Computed values

r2SCAN predicts that Ni substituting for Ir (site 1 of 2) in Y2Ir4RhB4 (Fmmm) (1 in 12) has a substitution energy E_sub of 0.96 eV.
rev-vdW-DF2 predicts that Lu(La) in orthorhombic LaInOSe2 (Aem2, orthorhombic) (1 in every 8 substituted) (remark: doubtful: it includes the strain energy of another functional's geometry) has a substitution energy E_sub of 0.47 eV.
r2SCAN predicts that Ga(Si) (10-fold site) in orthorhombic Y5Si3 (Fmmm, orthorhombic) (1 in every 12 substituted) has a substitution energy E_sub of 0.12 eV.
HSE06 predicts that F(N) (next to 6 Mo) in trigonal NbMo2CrN4 (P3m1, trigonal) (1 in every 16 substituted) (remark: doubtful: the cells may differ in a second way, such as a distortion that only some of them made, so their differences needn't come from the stated change) has a substitution energy E_sub of 1.10 eV.
r2SCAN predicts that Lu(Nb) in monoclinic NbTe4 (C2/c, monoclinic) (1 in every 6 substituted) has a substitution energy E_sub of -1.81 eV.
SOGGA predicts that Sc substituting for Hf in Hf2Mn3Ga (R-3m) (1 in 8) has a substitution energy E_sub of 0.32 eV.
SOGGA gives In substituting for Sb in Ca2Pd3Sb (P63/mmc) (1 in 6) (remark: doubtful: it includes the strain energy of another functional's geometry) a substitution energy E_sub of 0.74 eV.
BLYP gives Mo(V) in tetragonal Ti2VCN2 (I4/mmm, tetragonal) (1 in every 5 substituted) (remark: doubtful: it includes the strain energy of another functional's geometry) a substitution energy E_sub of 1.20 eV.
r2SCAN predicts that Ge substituting for Ga (site 3 of 3) in Mg2AgGa8 (Cmmm) (1 in 24) has a substitution energy E_sub of 0.38 eV.
BEEF-vdW gives Sb substituting for Sn (site 2 of 2) in a sheet of HfSn2PtSe8 (1 in 6) (remark: doubtful: it includes the strain energy of another functional's geometry) a substitution energy E_sub of 0.67 eV.
r2SCAN+SOC predicts that Ir(Pt) (6-fold site) in trigonal LaPt4Ni (P-31m, trigonal) (1 in every 24 substituted) (remark: doubtful: it includes the strain energy of another functional's geometry) has a substitution energy E_sub of 0.89 eV.
r2SCAN+D3(BJ) gives Te(As) (site 2 of 2) in tetragonal In2Al3As4Sb (I-4m2, tetragonal) (1 in every 12 substituted) (remark: doubtful: it includes the strain energy of another functional's geometry) a substitution energy E_sub of 1.23 eV.
PET-OMat-S (machine-learned potential) gives Cd substituting for Zn in Cu9Zn2Ge (P4/mmm) (1 in 8) a substitution energy E_sub of 0.65 eV.
LDA gives Te(S) in tetragonal Ag2CuSbS4 (I-42m, tetragonal) (1 in every 16 substituted) (remark: doubtful: it includes the strain energy of another functional's geometry) a substitution energy E_sub of 0.79 eV.
r2SCAN+rVV10 predicts that Al substituting for Cu in stannite Cu2ZnGeSe4 (I-42m) (1 in 10) has a substitution energy E_sub of 0.11 eV.
r2SCAN-L gives Sc(Ir) in B2 IrAl (1 in every 16 substituted) (remark: doubtful: it includes the strain energy of another functional's geometry) a substitution energy E_sub of 1.77 eV.